Simulation summary

Compound & System & Theory & Remark & ⁶⁷Zn NQCC (C_Q) [MHz] \\
\hline
a-InGaZnO$_{4}$ (low density, 5.24 g/cc) & Zn atom (bonded to 4 O; 3.08 Å from the defect) at interstitial H (charge +1; as a hydroxyl; nearest metals Zn at 2.6 Å, In at 2.6 Å, In at 2.7 Å, Zn at 2.9 Å and Zn at 3.1 Å) & HSE06 on r2SCAN geometries & such values missed their lab check; a learned potential made the glass & 20.4 \\